Simulation summary

At the r2SCAN meta-GGA level, CuCoAl2 (space group Fm-3m) shows a lowest zone-center optical phonon frequency (negative if imaginary) of 167.2 1/cm.
At the GFN1-xTB (tight binding) level, rhombohedral Bi8Te9 (space group R-3m, no. 166) ((0001) in-plane biaxial strain of +2%, no out-of-plane cell relaxation) shows a strain energy of 9.914 meV/atom and a half-trace of the in-plane stress tensor (compression negative) of 2.357 GPa.
At the r2SCAN meta-GGA level, trigonal AsGa3N4 (space group P3m1, no. 156) (remark: doubtful: the gap is so narrow that the bands may be crossed or inverted) shows a calculated band gap Eg of 0.12 eV.
According to Stillinger-Weber (force field), ZnCd3Se4 (space group P-43m) has a bulk modulus B of 57 GPa.
At the MACE-MPA-0 (machine-learned potential) level, tetragonal NaBiTi2O6 (space group P4/mmm, no. 123) shows an E_f of -2.52 eV/atom.
According to r2SCAN0, orthorhombic Pb2TiSnO6 (space group Pmm2, no. 25) ((010)-plane biaxial strain: +1%) has a calculated Eg^dir of 4.087 eV.
At the PET-MAD-S 1.6 (machine-learned potential) level, Ga5Sb4As (space group I-4m2) shows a lowest zone-center optical phonon frequency (negative if imaginary) of 49.78 1/cm.
At the DFT (PBE) level, tetragonal Hf2ZrCN2 (space group I4/mmm, no. 139) shows a DOS near EF (about ±0.2 eV) of 0.252 states/eV per atom.